## α-cristobalite SiO2(101) with 4.9 single silanols per nm², band of the bend of CH bonded to two C (mixed with the skeletal bend at C bonded to two C and Si; the 6th highest in wavenumber of 7 such; one mode per cell) at the reacting site after the step O-H* + SiPh(OMe)3 → O-SiPh(OMe)2* + MeOH, 1.6 nm² cell
PBEsol results
remark: not checked against measurements; the product may have lower forms; rough, from few k-points
in-plane IR intensity per cell (x + y): 23 km/mol